Computed values

Compound, Space group, Case, Functional, Remark, Result
HfO2, Pca21, "interstitial O, in its lowest form at each charge", DFT-r2SCAN, not checked against measurements, "relaxation volume of the defect with charge -2, electron chemical potential at the VBM 7.8 Å^3; relaxation volume (charge state -2, electron reservoir at the CBM) 4.3 Å^3; linear strain dependence of the formation energy under in-plane biaxial tension on (001), defect charge -2, Fermi level pinned at the valence band edge -18 meV/%; dE^f/dε under [100] uniaxial tension, charge state -2, EF = EV 30 meV/%"
alpha-quartz SiO2, P3221, "F on O's site, in its lowest form at each charge", DD-r2SCAN, not checked against measurements, "relaxation volume of the defect with charge +1, electron chemical potential at the VBM -3.3 Å^3; relaxation volume (charge state +1, electron reservoir at the CBM) 17.4 Å^3; linear strain dependence of the formation energy under in-plane biaxial tension on (001), defect charge +1, Fermi level pinned at the valence band edge 20 meV/%; strain derivative of the defect formation energy for uniaxial stress along [100] (tensile strain positive), charge state +1, EF at the VBM, minimum over defect orientations 5 meV/%; formation energy change per unit tensile strain under [100] uniaxial stress, highest value over orientations, q = +1, EF at the valence band maximum 16 meV/%"
monoclinic gallium sesquioxide, -, "gold substitutional on gallium (Au_Ga), charge-state-specific ground-state geometry", DD-r2SCAN, not checked against measurements, "defect relaxation volume for q = 0 8.4 Å^3; rate of change of formation energy with (001) in-plane biaxial tensile strain at charge 0 -158 meV/%; strain coefficient of the formation energy for uniaxial stress along [100], tension positive, charge state q = 0 16 meV/%"
4H-SiC, P63mc, "interstitial Be, in the lowest form on its migration path", DFT-r2SCAN, not checked against measurements, "relaxation volume of the defect with charge +2, electron chemical potential at the VBM 3.2 Å^3; relaxation volume (charge state +2, electron reservoir at the CBM) 3.9 Å^3"
elemental silicon-I, -, "lithium interstitial (Li_i), lowest-energy structure on the migration pathway", DFT-r2SCAN, this method missed its lab check, "relaxation volume of the defect with charge +1, electron chemical potential at the VBM 6.4 Å^3; relaxation volume (charge state +1, electron reservoir at the CBM) 3.6 Å^3"
periclase (magnesium monoxide), -, "scandium substitutional on magnesium (Sc_Mg), charge-state-specific ground-state geometry", DFT-r2SCAN, not checked against measurements, defect relaxation volume for q = 0 6.4 Å^3
zincite (zinc monoxide), -, "copper–vacancy complex (Cu_Zn–V_Zn), lowest-energy structure on the migration pathway", DFT-r2SCAN, a rival form or path lies close; not checked against measurements, "relaxation volume of the defect with charge -2, electron chemical potential at the VBM -0.5 Å^3; relaxation volume (charge state -2, electron reservoir at the CBM) -3.8 Å^3"
wurtzite AlN, P63mc, "Mn on Al's site, in its lowest form at each charge", DFT-HSE06, not checked against measurements, "defect relaxation volume for q = 0 2.8 Å^3; rate of change of formation energy with (001) in-plane biaxial tensile strain at charge 0 -125 meV/%; strain coefficient of the formation energy for uniaxial stress along [100], tension positive, charge state q = 0 -45 meV/%"
sphalerite (zinc monosulfide), -, "oxygen interstitial (O_i), lowest-energy structure on the migration pathway", DFT-r2SCAN, not checked against measurements, defect relaxation volume for q = 0 11.5 Å^3
hafnium(IV) silicate, No. 141, "fluorine–vacancy complex (F_O–V_Hf), charge-state-specific ground-state geometry", DD-r2SCAN, not checked against measurements, "relaxation volume of the defect with charge -3, electron chemical potential at the VBM 9.2 Å^3; relaxation volume (charge state -3, electron reservoir at the CBM) -2.4 Å^3; linear strain dependence of the formation energy under in-plane biaxial tension on (001), defect charge -3, Fermi level pinned at the valence band edge -113 meV/%; strain derivative of the defect formation energy for uniaxial stress along [100] (tensile strain positive), charge state -3, EF at the VBM, minimum over defect orientations -61 meV/%; formation energy change per unit tensile strain under [100] uniaxial stress, highest value over orientations, q = -3, EF at the valence band maximum -46 meV/%"
LuSi, Cmcm, Si vacancy, DFT-r2SCAN, -, relaxation volume V_rel calculated with a supercell of 192 lattice sites -0.2 Å^3; vacancy-to-nearest-Si distance 2.45 angstrom
CsCl-type nickel monoaluminide, -, tungsten substitutional on nickel (W_Ni), DFT-r2SCAN, not checked against measurements, defect relaxation volume 8.9 Å^3; slope of the defect formation energy versus biaxial strain in the (001) plane (tensile positive) -70 meV/%; strain derivative of the defect formation energy under uniaxial tension along [100] -21 meV/%